Computed values

At the DFT-PBEsol level, SnSi9C2 in Cm, #8 (-3% uniaxial strain along [010]) shows a longest distance from C to its first shell of neighbours of 2.178 Å and a mean transverse strain of 0.717 %. At the DFT-PBEsol level, Ti4CN3 in Cmmm, #65 (+1.6% biaxial strain in the (010) plane) shows a longest distance from C to its first shell of neighbours of 2.135 Å and a strain normal to the (010) plane of -0.633 %. At the DFT-PBEsol level, Ti3CN2 in C2/m (-2% biaxial strain in the (001) plane) shows a longest distance from C to its first shell of neighbours of 2.108 Å and a strain normal to the (001) plane of 1.248 %. According to DFT-PBE, Ta3Nb2C5 in C2/m (+2.4% biaxial strain in the (001) plane) has a longest distance from C to its first shell of neighbours of 2.310 Å and a strain normal to the (001) plane of -1.225 %. According to PBE+D3(BJ), CuC2N2S2 in P-1 (-1% biaxial strain in the (010) plane) has a longest distance from C to its first shell of neighbours of 1.182 Å and a strain normal to the (010) plane of 0.380 %. At the DFT (LDA) level, Si2CO6 in C2, #5 (at 4 GPa) shows a longest distance from C to its first shell of neighbours of 1.379 Å and a change in volume of -4.300 %. According to DFT (LDA), Si5C3Ge2 in Imm2, #44 (at 3 GPa) has a longest distance from C to its first shell of neighbours of 1.972 Å and a change in volume of -2.230 %. At the rVV10 level, FeC2N2S2 in P-1 (-1.6% biaxial strain in the (001) plane) shows a longest distance from C to its first shell of neighbours of 1.174 Å and a strain normal to the (001) plane of 1.286 %. At the DFT-PBEsol level, Ti8CN3 in C222, #21 (at 8 GPa) shows a longest distance from C to its first shell of neighbours of 2.055 Å and a change in volume of -3.906 %. According to DFT-PBE, Hf4CN3 in Cmmm, #65 (-0.5% biaxial strain in the (001) plane) has a longest distance from C to its first shell of neighbours of 2.269 Å and a strain normal to the (001) plane of 0.313 %. According to DFT-PBEsol, Si8C3Ge5 in Cm, #8 (+2.4% biaxial strain in the (001) plane) has a longest distance from C to its first shell of neighbours of 2.155 Å and a strain normal to the (001) plane of -3.888 %. At the DFT (r2SCAN) level, Mo2W5C7 in Cm, #8 (+2.4% uniaxial strain along [001]) shows a longest distance from C to its first shell of neighbours of 2.258 Å and a mean transverse strain of -0.493 %.